- amorphous indium zinc oxide with an atomic In:Zn ratio of 5:1, In atom (bonded to 6 O at 2.10 to 2.29 Å) (the higher in coupling of 2 such), melt-quench model no. 6, without defects: r2SCAN with semicore states (remark: such values missed their lab check, which had only other elements; a learned potential made the glass; the sign means little, as η is near 1) C_Q (e²qQ/h) of ¹¹⁵In 120 MHz
- amorphous indium gallium oxide with an atomic In:Ga ratio of 2:1, In atom (bonded to 4 O; to 6 O without the defect; 2.73 Å from the defect) at an O vacancy (charge +2; the missing O was bonded to 4 In; nearest metals In at 2.2 Å, In at 2.4 Å, In at 2.6 Å, In at 2.7 Å and In at 3.5 Å): LAK on r2SCAN geometries (remark: such values missed their lab check, which had only other elements; a learned potential made the glass; the sign means little, as η is near 1) C_Q (e²qQ/h) of ¹¹⁵In 405 MHz